DFT results

| Crystal | Symmetry | Method | Result |
|---|---|---|---|
| intermetallic Nb2Mo3 | #166 | WC | density of electronic states g(E) within roughly 0.2 eV on either side of the Fermi level 0.570 states/eV per atom |
| ordered Sr0.5Ca0.5S | #166 | DFT (PBEsol) | second-order elastic constant C13 37.46 GPa; second-order elastic constant C33 97.44 GPa; second-order elastic constant C44 46.14 GPa; VRH Poisson's ratio 0.230; polycrystalline P-wave velocity 5.735 km/s; isotropic aggregate V_S 3.396 km/s |